formula  symmetry  method  remark  net spin moment [μB per atom]
Cr5S8  C2/m  r²SCAN  the magnetic order is undecided  0.62
RhGe4  P3_121  r²SCAN  -  0.00
Ba2Ga2Se5  C2/c  r²SCAN  -  0.00
AuCrF7  P2_1  r2SCAN+U+rVV10  -  0.00
Zr5Co2Pd13  P4/m  r²SCAN  -  0.05
lithium astatide (LiAt)  P6_3/mmc  r2SCAN+rVV10  -  0.00
KBi2CuS4  Cmc2_1  r2SCANh  -  0.00
VMn2Pd3  Amm2  r²SCAN  the magnetic order is undecided  0.00